Sb4S2SeTe3 [Cm], sheet, 2 layers by r²SCAN+D3(BJ) (remark: doubtful) -> electron affinity χ 5.64 eV
rhombohedral Mg4AuSn [R-3m], neutral Au interstitial (Au_i), 24-atom simulation cell by r²SCAN -> maximum change in position of a host atom 0.067 angstrom
Au3GeSb [P-1] by r²SCAN (remark: doubtful) -> compression modulus 80 GPa
(100) orthorhombic RbAuS2 surface [Cmcm], 8.5 Å thin film by HSE -> surface energy per unit area 0.17 J/m²
monoclinic Ag2SnSb [P2_1/m], neutral Sn vacancy (V_Sn), relative to the pure elements, supercell of 32 atoms by HSE (remark: doubtful: it includes the strain energy of another functional's geometry) -> formation energy E_f 0.48 eV
tetragonal TiNbGe [P4/nmm] by PET-OMat-S (machine-learned potential) -> formation energy from the elements -0.51 eV atom⁻¹
Sc3PdNi2 [P4/mmm], Fe substituting for Ni, 1 in 8 by AM05 (remark: doubtful: it includes the strain energy of another functional's geometry) -> substitution energy 0.70 eV
monoclinic SnZnS2 [Cm], 2D sheet, N = 2 layers by LDA -> calculated direct gap Eg,dir 2.113 eV